Calculated properties

Ba2Ca(VO)2(PO4)4 in Pc | r2SCAN | m*$_{DOS}$ (electrons) 20 m_e | effective density of states in the conduction band at 300 K 2.3e+21 per cm³ | energy offset of the second conduction band from the first 0.00 eV | hole effective mass m$_{h}$* 19 m_e | hole density-of-states effective mass 11 m_e | hole effective density of states (Nv) at 300 K 8.9e+20 per cm³
C$_{6}$H$_{10}$N$_{18}$O$_{2}$ in P$\bar{1}$ | r²SCAN+rVV10 | m*$_{DOS}$ (electrons) 8.0 m_e | effective density of states in the conduction band at 300 K 5.6e+20 per cm³ | energy offset of the second conduction band from the first 0.41 eV | hole effective mass m$_{h}$* 26 m_e | hole density-of-states effective mass 18 m_e | hole effective density of states (Nv) at 300 K 1.9e+21 per cm³